{"formula": "reaction Ru(EtCp)(dmpd)* → Ru(CH3C(CH)CHC(CH2)CH3)(EtCp)* + H* on Ru(0001) precovered with 5.0 O per nm²", "case": "1.59 nm² cell, dmpd: 2,4-dimethylpentadienyl", "xc": "optB88-vdW//rev-vdW-DF2", "remark": "the same calculation in rev-vdW-DF2 missed its lab check on clean surfaces' barriers", "reaction barrier measured from the adsorbed reactant [eV]": 0.83, "transition-state destabilization relative to the clean surface, both energies referenced to the gas (positive = less stable) [eV]": 0.04}